We ran PBEsol ΔSCF on r2SCAN+rVV10 geometries on a surface Ir atom (bonded to 9 Ir, and to W of the adsorbate; 0.1 Å above the adsorbate-free surface's top heavy atom) beside reacted WOCl4 (split into Cl3OW (on Ir) and Cl (on Ir)) on bare Ir(111) (coverage 0.98 per nm²) (remark: its lab check passed, but had no case like this; other products may be lower) and found that its Ir 4f7/2 binding energy (referenced to the Fermi level, calibrated to one measured line) is 60.67 eV and its XPS chemical shift of Ir 4f7/2 from the substrate component is -0.14 eV.